DFT results

Calculations on orthorhombic Ta-Mo-Ir-Co compound TaMoIr2Co4 (space group Cmmm) (under uniaxial strain of +0.75% in the [001] direction) with PBEsol yield a cell volume per atom of 13 Å^3/atom.
Calculations on tetragonal rubidium manganese oxide (Rb3MnO4) (space group I-42m) (under an applied pressure of 2 GPa) with HSE06 yield a lattice parameter along the a axis of 6.693 Å, a lattice parameter c of 7.142 Å, a D_calc of 3.897 g/cm³, a mean NN distance of 2.096 Å, a d_min(Rb–first shell) of 2.691 Å and a d_max from Rb to its first coordination shell of 2.956 Å.
With r²SCAN, we obtain for Y2Hg2In (space group P4/mbm) (-4.5% biaxial strain in the (100) plane, other dimensions held) a density of states N(E) averaged over approximately EF ± 0.2 eV of 0.575 states/eV per atom, a strain energy of 58.60 meV per atom and a mean biaxial stress (tension positive) of -9.163 GPa.
Calculations on tetragonal nickel gallium silicide (Ni5GaSi) (space group P4/mmm) with WC (remark: doubtful: it includes the strain energy of another functional's geometry) yield a ΔEf of -0.3 eV atom⁻¹.
With PBEsol, we obtain for tetragonal lanthanum zirconium oxide (La2ZrO2) (space group I4/mmm) a density of states N(E) averaged over approximately EF ± 0.2 eV of 1.562 states/eV per atom.
With PET-OMAD-S (machine-learned potential), we obtain for rhombohedral La-Zn compound La4Zn3 (space group R-3) a ΔEf of -0.3 eV atom⁻¹.
Calculations on Sr2Os4GeP3 (space group Amm2) (at 3 GPa) with N12 yield a density of states N(E) averaged over approximately EF ± 0.2 eV of 0.374 states/eV per atom.
With MACE-MPA-0 (machine-learned potential), we obtain for Y2Ni3MnGe4 (space group P-4m2) (-2.4% biaxial strain in the (001) plane, other dimensions held) a strain energy of 13.41 meV per atom and a mean biaxial stress (tension positive) of -5.758 GPa.